compound  system  method  remark  result
bare TiN(100)  reaction [C6H6N]* + Si2Cl6 → Cl* + [C6H6N]Si(SiCl3)Cl2 at a full inhibitor layer of aniline (bound by aniline → C6H6N* + ½ H2; 4.5 per nm²), 1.78 nm² cell  rev-vdW-DF2//r2SCAN+rVV10  not checked against measurements; a higher saddle may lie on the way; its electronic state is in doubt  activation energy from the adsorbed state 2.72 eV
aminated m-HfO₂(001) with 3.8 bridging NH₂/nm² and 3.8 bridging OH/nm²  reaction O-H* + Hf(NMe2)4 → O-Hf(NMe2)3* + HNMe2 (Hf(NMe2)4 = tetrakis(dimethylamido)hafnium), slab cell with a surface area of 1.06 nm²  r2SCAN+rVV10  this method missed its lab check on barriers; a lower path may exist; crowded by its periodic images; the slab has a lower form  activation energy from the adsorbed state 0.26 eV; ETS relative to the separated reactants -1.28 eV
bare W(110)  reaction WF6 → WF5* + F* at a full inhibitor layer of acetic acid (bound by AcOH → C2H3O2* + ½ H2; 7.4 per nm²), less one molecule per cell,, 1.48 nm² cell  rev-vdW-DF2//r2SCAN+rVV10  not checked against measurements; from a constrained structure, not a true saddle; the adsorbed precursor is ionized, so this holds only at about one per cell; the inhibitors move aside, over an unknown barrier  activation energy from the adsorbed state 2.47 eV
amorphous SiO2 with 4.1 Si-CH3 per nm²  reaction Mo(PhEt)2 → Mo(PhEt)* + PhEt (Mo(PhEt)2 = bis(ethylbenzene)molybdenum), 1.45 nm² cell  optB88-vdW//r2SCAN+rVV10  r2SCAN+rVV10 missed its lab check on barriers; a higher saddle may lie on the way; a lower path may exist; an unconfirmed saddle; may include the release of crowding strain; one patch of a glass that a learned potential made; the slab may have a lower form  activation energy from the adsorbed state 1.66 eV; ETS relative to the separated reactants 0.70 eV
Cu (111), bare  reaction Ir(MeCp)(chd) → C12H14Ir* + H* (by C-H scission; Ir(MeCp)(chd) = (1,3-cyclohexadiene)(methylcyclopentadienyl)iridium), slab cell with a surface area of 0.88 nm²  rev-vdW-DF2//r2SCAN+rVV10  r2SCAN+rVV10 missed its lab check on barriers  activation energy from the adsorbed state 1.15 eV; ETS relative to the separated reactants 0.48 eV
Si(110) covered by a monolayer of hydrogen (one atom bound to each uppermost Si)  reaction RuCp2 → Ru(C5H5)* + C5H5* (opening one of the surface's Si-Si bonds; RuCp2 = bis(cyclopentadienyl)ruthenium), slab cell with a surface area of 1.25 nm²  r2SCAN+rVV10  this method missed its lab check on barriers; from a constrained structure, not a true saddle  activation energy from the adsorbed state 3.36 eV; ETS relative to the separated reactants 2.94 eV
hydrogen-passivated Si₀.₅Ge₀.₅(100)-(2×1) surface with a single H on every dimer atom  reaction Ge-H* + MoCl5 → Ge-MoCl4* + HCl, slab cell with a surface area of 1.22 nm²  r2SCAN+rVV10  this method missed its lab check on barriers; one random arrangement of the alloy  activation energy from the adsorbed state 0.56 eV; ETS relative to the separated reactants -0.27 eV
O-precovered Ru(0001) (θ = 0.25 ML, hcp hollows, 2×2 structure)  reaction HfCp(NMe2)3 → Hf(C5H5)(NMe2)2* + NMe2* (HfCp(NMe2)3 = (cyclopentadienyl)tris(dimethylamido)hafnium), slab cell with a surface area of 1.01 nm²  rev-vdW-DF2//r2SCAN+rVV10  r2SCAN+rVV10 missed its lab check on barriers; crowded by its periodic images; the adsorbed molecule has a nearly broken bond  activation energy from the adsorbed state 0.38 eV
amorphous Si3N4 with 4.3 NH2 and 4.3 NH per nm²  reaction N-H* + Ir(MeCp)(chd) → N-Ir(chd)* + MeCpH (Ir(MeCp)(chd) = (1,3-cyclohexadiene)(methylcyclopentadienyl)iridium), 1.16 nm² cell  ωB97M-V//r2SCAN+rVV10  r2SCAN+rVV10 missed its lab check on barriers; a higher saddle may lie on the way; its edge-sharing tetrahedra may be unusually reactive; one patch of a glass that a learned potential made; the slab has a lower form  activation energy from the adsorbed state 2.25 eV; ETS relative to the separated reactants 1.18 eV